Computed values

crystal, case, functional, remark, potential energy (relative to the slab at rest and the projectile far away) [eV]
"Si(111), with one H on each top Si atom, after 5.2 exchanges per nm² of H for F", "one impact of a neutral 25 eV Ar atom, incident along the normal, aimed at a point 0.1 Å from the highest Si atom, on a line that passes 0.10 Å from H 1.5 Å above the top and 0.10 Å from Si at the top, slab at 0 K, at the moment of the greatest force on the projectile", PBEsol on r²SCAN geometries, "not checked against measurements; one trajectory, not a mean", 7.01